Calculations on Cr2Se6SnTl2 (C2/m) with r2SCAN+rVV10 yield a 6s-projected electron count per Tl site in the occupied bands of 1.9, a centroid of the occupied Tl 6s PDOS (E_VBM = 0) of -5.11 eV, a 6p-projected electron count per Tl site in the occupied bands of 1.0, a 3d-projected electron count per Cr site in the occupied bands of 4.7, a centroid of the occupied Cr 3d PDOS (E_VBM = 0) of -2.33 eV and a 5s-projected electron count per Sn site in the occupied bands of 1.3. With r2SCAN shifted to the HSE06 gap + SOC, we obtain for Cl3RhTe6 (R-3c) a calculated absorption onset energy minus bandgap of 0.25 eV, a photon energy at which the direct absorption coefficient reaches 10 μm⁻¹ of 2.04 eV, a coefficient of direct absorption for 589 nm light of 11 per μm and an ideal PCE at 0.5 μm absorber thickness (direct transitions only) of 26.1 %. Calculations on AgInY6 (I4/mmm) with r²SCAN yield a volume per atom of 29.4 Å^3/atom. Calculations on Cu3F12K2Ru (C2) with r²SCAN yield a formation energy per atom of -2.18 eV atom⁻¹. Calculations on In4Se (I4/m) with r2SCAN+rVV10 yield a real part of the dielectric function at 633 nm of -12 and an imaginary part of the dielectric function at 633 nm of 32. With r²SCAN, we obtain for Cu4GeSn3Sr2 (P-4m2) a Cu–Ge nearest-neighbor distance of 2.60 Å, a Cu–Sn nearest-neighbor distance of 2.60 Å and a Sr–Sn nearest-neighbor distance of 3.41 Å. Calculations on SrYbI2F2 (P4mm) with r2SCAN shifted to the HSE06 gap + SOC yield a long-wavelength refractive index of 1.87, a high-frequency dielectric constant ε_∞ of 3.50, a n at 589 nm of 1.92, a Δn(λ → ∞) of 0.074, a birefringence Δn at 589 nm of 0.084 and a photon energy at which the direct absorption coefficient reaches 1 μm⁻¹ of 2.99 eV. With r²SCAN, we obtain for C2ErFe (Amm2) a ρλ product along the least favorable axis of 25.3 ×10⁻¹⁶ Ω m².